crystal  space group  system  theory  remark  result
gaseous BMe2  -  name: dimethylboron  binary-encounter-Bethe (BEB) theory on Hartree-Fock orbitals with an ωB97M-V threshold  not checked against measurements  electron-impact ionisation rate coefficient for Maxwellian electrons at kT = 2 eV 5.2e-16 m³/s; electron-impact ionisation rate coefficient for Maxwellian electrons at kT = 3 eV 2.7e-15 m³/s; electron-impact ionisation rate coefficient for Maxwellian electrons at kT = 5 eV 1.3e-14 m³/s; electron-impact ionisation rate coefficient for Maxwellian electrons at kT = 10 eV 6e-14 m³/s
the aqueous cleavage of the Si-N bond of Si(NHSiH3)(OSiH3)(OH)-NHSiH3 (a cluster model of silicon oxynitride) by HF with H3O⁺  -  3 further explicit waters, etchant at 1 mol/L, its parts already together, an alternative to the lowest path found, associative path  LC-ωPBE-D3(BJ)/SMD//B3LYP-D4  this method missed its lab check; rough, as a constrained structure stands in for a saddle; ωB97M-V's Si-N barriers are far below those from measured etch rates  ΔG‡ at 25 °C (maximum rise in G from the reactants or any prior minimum) 34.7 kJ/mol
CH2CHOH on Cu(111)  -  -  optB88-vdW//rev-vdW-DF2  the same calculation in rev-vdW-DF2 missed its lab check on binding energies  harmonic ΔG_ads at 200 °C, 10 Pa 0.66 eV; harmonic ΔG_ads at 300 °C, 10 Pa 0.89 eV; harmonic ΔG_ads at 400 °C, 10 Pa 1.12 eV
isolated neutral Be–Ge diatomic system  -  lowest state found, head-on (180° c.m. scattering), c.m. energies  scalar-relativistic CCSD(T)  not checked against measurements  minimum internuclear distance at a collision energy of 1 eV 1.656 Å; minimum internuclear distance at a collision energy of 3 eV 1.523 Å; minimum internuclear distance at a collision energy of 10 eV 1.275 Å; minimum internuclear distance at a collision energy of 30 eV 0.979 Å; minimum internuclear distance at a collision energy of 100 eV 0.699 Å; minimum internuclear distance at a collision energy of 300 eV 0.4991 Å
reaction CuI* → Cu* + I* on Al-terminated θ-CuAl2(001) precovered with 10.9 Al per nm²  -  in-plane cell area 1.46 nm²  harmonic transition-state theory on RPBE//rev-vdW-DF2  the saddle has no imaginary mode on a rigid slab  log10 of the reverse rate constant in s⁻¹ at 300 °C, per site at unit coverages 7.9; common logarithm of the reaction probability per molecule striking the surface from the gas at 300 °C 0.0
a-Al2O3 with 7.2 F/nm²  -  reaction MoOCl4 → MoOCl3* + Cl*, A = 1.11 nm², P = 10 Pa  transition-state theory on rev-vdW-DF2//r²SCAN+rVV10  this method missed its lab check on sticking probabilities; includes a rearrangement of the surface; one patch of a glass that a learned potential made; the slab has a lower form; with estimated vibrations  log10 of the rate constant from the adsorbed state in s⁻¹ at 250 °C 5.9
Ga-Zn-O in the amorphous phase (Ga:Zn at. ratio 5:1)  -  O atom (bonded to 3 Ga; 3.36 Å from the defect) at interstitial H (charge +1; as a hydroxyl; nearest metals Ga at 2.4 Å, Ga at 2.6 Å, Ga at 2.6 Å, Ga at 2.8 Å and Ga at 3.4 Å)  LAK on r²SCAN geometries  such values missed their lab check; a learned potential made the glass; includes a lasting rearrangement of the glass  ¹⁷O quadrupolar coupling constant C_Q 4.52 MHz
the reaction Ta((CH3)3CN)(CH3NCH2)(N(CH3)2)2* → Ta((CH3)3CN)(N(CH3)2)2* + CH3NCH2* on Al-terminated Al3Ta(110)  -  -  r²SCAN+rVV10//rev-vdW-DF2  this method puts whole depositions too far uphill  ΔE_rxn (species adsorbed separately) 0.33 eV
BNB on Ir(211)  -  -  optB88-vdW//rev-vdW-DF2  the same calculation in rev-vdW-DF2 missed its lab check  formation energy relative to BH3(g), NH3(g) and H2(g) -3.34 eV
reaction Si2* → 2 Si* on Si-terminated NiSi2(111)  -  -  rev-vdW-DF2  not checked against measurements; an adsorbate's atoms are at most weakly bonded to each other  ΔE_rxn (species adsorbed separately) -0.82 eV
reaction MoOCl4(g) + 4/3 CH3OH(g) → Mo(s) + 1/3 CO2(g) + CO(g) + 4 HCl(g) + 2/3 H2O(g)  -  -  RPBE//rev-vdW-DF2  this method missed its lab check, putting depositions too far uphill  reaction energy without zero-point or thermal corrections 2.36 eV; ΔG at 200 °C with each gas at 1 bar -0.43 eV; ΔG at 300 °C with each gas at 1 bar -0.92 eV; ΔG at 400 °C with each gas at 1 bar -1.41 eV
Ru(C2H5)Cp(CO)2 adsorbed on Ru(0001) precovered with 3.1 C2H5 per nm²  -  in-plane cell area 1.59 nm²  rev-vdW-DF2  -  shortest Ru_ads–Ru_surf distance 2.82 Å; shortest C-Ru distance (adsorbate C, surface Ru) 2.08 Å; shortest O-Ru distance (adsorbate O, surface Ru) 2.14 Å; maximum Ru-C bond length within the adsorbate 2.38 Å; longest carbon-carbon bond length in the adsorbate 1.52 Å; maximum C-O bond length within the adsorbate 1.27 Å
C replacing O in amorphous Al2O3 between molybdenum (110) electrodes  -  electrode surface layer at interface 1, local coordination 1×Al + 3×Mo, areal concentration 8.9×10¹³ cm⁻²  DFT (r2SCAN)  one site in one model; the defect moves or rebonds away from this site; not checked against measurements  formation energy at the electrode Fermi level, referenced to graphite and molecular O2 4.71 eV
SiO2/Si(001) stack (structure 2)  -  O atom (bonded to 2 Si at 1.62 to 1.64 Å with an angle of 137°; 2.7 Å from the defect's centre; 0.6 Å into the amorphous SiO2 from the interface) at interstitial H (charge +1; 1.9 Å into the Si from the interface) in a stack  HSE06 ΔSCF  atoms' shifts narrowly missed their lab check; one small model of the interface  O 1s binding energy shift relative to the average inside the defect-free amorphous SiO2 0.06 eV
electron-impact ion-pair formation from gas-phase RhCl3 giving RhCl2⁺ and Cl⁻  -  -  CCSD(T)//ωB97X-D3(BJ)  not checked against measurements; a ground state's spin is unsure  thermochemical onset at 0 K 8.66 eV
N-covered CoAl(110) surface with Al/Co termination (atomic N adlayer)  -  in-plane cell area 0.91 nm²  optB88-vdW//rev-vdW-DF2  not checked against measurements; the program warned about an electronic state  average formation energy per adsorbate at a coverage of 4.4 nm⁻², relative to gas-phase N2 -0.48 eV; average formation energy per adsorbate at a coverage of 6.6 nm⁻², relative to gas-phase N2 -0.37 eV
bare W(110)  -  N atom (in C2H6N; bonded to 2 C, and to 2 W of the surface) of the adsorbed product of the step SiMe3(NMe2) → SiMe3* + NMe2*, coverage 0.88 per nm²  r²SCAN on r²SCAN+rVV10 geometries  the product may have lower forms  ground-state QTAIM charge of N -1.23 e; Bader charge on core-ionised N, counting the hole's positive charge -1.21 e; Bader electron gain ΔN of the adsorbate in response to core ionization (overestimates the transferred charge) 0.57
m-phase HfO2(001) on an amorphous SiO2 layer  -  O atom (bonded to 1 Si at 1.63 Å and 1 Hf at 1.97 Å with an angle of 137°; bonded to the added Hf; 2.4 Å into the amorphous SiO2 from the interface) at interstitial Hf (charge +2; 1.0 Å into the amorphous SiO2 from the interface) in a stack  HSE06 ΔSCF  atoms' shifts narrowly missed their lab check; one small model of the interface; includes a wider rearrangement of the stack; atoms move off their sites  EB(O 1s, with defect) − EB(O 1s, same atom without defect) -0.56 eV
Sc-doped, O-deficient tetragonal Hf0.5Zr0.5O2 (P42/nmc) with Sc on 12.5% of cation sites and compensating vacancies on 3.12% of O sites  -  epitaxially strained to the (111) plane of the polar phase at +2% biaxial strain, in its own lowest-energy orientation, single Hf14Zr14Sc4O62 SQS  r²SCAN+rVV10  this method missed its lab check; the tetragonal cell is distorted, and is tetragonal only on average  mean static dielectric constant at fixed strain 31.1; static permittivity normal to the film at fixed strain, with its fourfold axis at about 55° to the film's normal 26.7; minimum principal value of the static relative permittivity tensor at fixed strain 21.6; middle eigenvalue of the static dielectric tensor at fixed strain 30.2; largest principal static dielectric constant at fixed strain 41.4
polar orthorhombic HfO2 (space group Pca2_1) with 3.12% of the cations replaced by Y and 1.56% of the anions replaced by F  -  0 GPa, Hf31YO63F quasirandom supercell, single configuration  r²SCAN+rVV10  not checked against measurements  calculated band gap (counting any defect levels) 4.94 eV
gas-phase ion-pair formation e⁻ + Hacnac → acnac⁺ (rearranged) + H⁻ + e⁻  -  parent molecule: 4-methylamino-3-penten-2-one, acnac: the neutral radical of the 4-methylamino-3-penten-2-onato ligand  CCSD(T)//ωB97X-D3(BJ)  not checked against measurements  thermochemical onset at 0 K 9.41 eV
gas-phase dissociative electron attachment e⁻ + HfMe(NMe2) → Hf(NMe2) + CH3⁻  -  -  CCSD(T)//ωB97X-D3(BJ)  not checked against measurements; the spin-orbit correction may lower a closed shell slightly too much  thermochemical onset at 0 K 3.00 eV
gas-phase electron-impact dissociative ionization SnF2Br2 + e⁻ → F⁺ + SnFBr2 + 2e⁻  -  -  B2GP-PLYP-D3(BJ)//ωB97X-D3(BJ)  not checked against measurements  thermochemical onset at 0 K 21.86 eV
isolated neutral Ar–V diatomic system  -  state: lowest found, energy reference: free atoms  scalar-relativistic r²SCAN  not checked against measurements; r2SCAN's free V atom has a configuration that isn't the lowest in CCSD(T)  pair interaction energy at an interatomic distance of 2.4 Å 0.205 eV; pair interaction energy at an interatomic distance of 2.6 Å 0.077 eV; pair interaction energy at an interatomic distance of 2.8 Å 0.027 eV
SiO2(101) (α-cristobalite, 4.9 single silanols/nm²)  -  band of the O-H stretch of OH bonded to Si (3 modes per cell) at the reacting site before the step O-H* + Si(nPr)(OMe)3 → O-Si(nPr)(OMe)2* + MeOH, in-plane cell area of 1.6 nm²  DFT (PBEsol)  -  mean bond length ⟨r⟩ of the stretching bonds 0.979 Å
polar orthorhombic (Pca21) Hf0.5Zr0.5O2 with Y on 3.12% of the cation sites, Ga on 3.12% of the cation sites and compensating vacancies on 1.56% of the O sites  -  stress-free, one quasi-random Hf15Zr15YGaO63 cell, uniform polarization reversal with oxygen crossing the cation planes, through Pbcm  DFT (PBEsol)  not checked against measurements  ferroelectric switching energy barrier 137.5 meV per formula unit; ΔE between final and initial polarization states, E_final − E_initial, with dopants kept on their original sites 4.4 meV per formula unit; Psp (half the switching charge along c) 67.6 μC/cm²
half-Heusler NiZnSb  -  -  TASK  not checked against measurements  specific Sharvin conductance, (001) plane 0.751 ×10¹⁵ S/m²; specific Sharvin conductance, (110) plane 0.739 ×10¹⁵ S/m²; specific Sharvin conductance, (111) plane 0.782 ×10¹⁵ S/m²; ⟨G/A⟩ in the ballistic limit, averaged over all plane normals 0.759 ×10¹⁵ S/m²
gaseous As(SiH3)3  -  name: tris(silyl)arsine  ωB97X-D3(BJ)  -  As(center)–Si(ligand) distance 2.333 Å; silicon–arsenic–silicon angle 91 degrees
hydrogen-terminated 4H-SiC (000-1) with bilayer-height steps  -  reaction H* + H* → H2(g) (recombinative desorption) at two neighbouring atoms of a step's edge (Si-H and Si-H), A = 2.62 nm² per surface cell  r²SCAN+rVV10  -  ΔZPE‡ -0.14 eV
TiCuGe  Pnma  r2SCAN-optimized geometry with lattice parameters b < a < c  LAK + Boltzmann transport with a constant relaxation time  the same calculation in r2SCAN missed its lab check on Hall coefficients for a constant mean free path  295 K ordinary Hall coeff. (low field, B along a, − for electrons, + for holes) 0.869 ×10⁻¹⁰ m³/C; ordinary RH at 295 K (H ∥ b, low-field limit, negative if electron-like) 5.52 ×10⁻¹⁰ m³/C; initial slope dρ_H/dB of the ordinary Hall resistivity at 295 K for B ∥ c (negative if electron-like) 4.32 ×10⁻¹⁰ m³/C; direction-averaged ordinary low-field Hall coefficient RH at 295 K (negative for electrons) 3.57 ×10⁻¹⁰ m³/C
gaseous Nb(SH)3  -  name: tris(sulfanyl)niobium  binary-encounter-Bethe (BEB) theory on Hartree-Fock orbitals with an ωB97M-V threshold  not checked against measurements; Hartree-Fock's electronic state may differ from DFT's  electron-impact ionisation rate coefficient for Maxwellian electrons at kT = 2 eV 7.2e-16 m³/s; electron-impact ionisation rate coefficient for Maxwellian electrons at kT = 3 eV 5.1e-15 m³/s; electron-impact ionisation rate coefficient for Maxwellian electrons at kT = 5 eV 3e-14 m³/s; electron-impact ionisation rate coefficient for Maxwellian electrons at kT = 10 eV 1.4e-13 m³/s
aqueous half-reaction [Cu(C3H4N2)2(H2O)4]²⁺ + e⁻ ⇌ [Cu(C3H4N2)2]⁺ + 4 H2O  -  ligand, in any protonation state: pyrazole  ωB97M-V/SMD//B3LYP-D4 with no outer waters and a literature proton hydration energy  this method missed its lab check; the method's mean absolute error on like measurements is 0.49 V  standard reduction potential on the SHE scale 0.91 V